Calculations on K2Ca2BiAs (P4mm) with AM05 (remark: doubtful: it includes the strain energy of another functional's geometry) yield a ΔE_mix vs. P4/nmm KCaAs and P4/nmm KCaBi of 12.97 meV per atom.
Calculations on K4Ca4BiAs3 (#107) with r²SCAN+SOC (remark: doubtful: it includes the strain energy of another functional's geometry) yield a ΔE_mix vs. P4/nmm KCaAs and P4/nmm KCaBi of 8.895 meV per atom.